Calculated properties

Cu2 Hg1 S3 Se1 Sn1 (#8) by r2SCAN meta-GGA → free path beyond which half of the heat is carried at 300 K by the Boltzmann equation in r2SCAN 60.2 nm, share of the heat-carrying phonons' scattering that is by four-phonon collisions at 300 K by the Boltzmann equation in r2SCAN 28.4 %